compound  symmetry  method  rigidity modulus [GPa]  E-modulus [GPa]
FeMnB2  Pmc21, No. 26  DFT-r2SCAN  176  404
W4Y9LiO24  P-1, No. 2  DFT-r2SCAN  64  167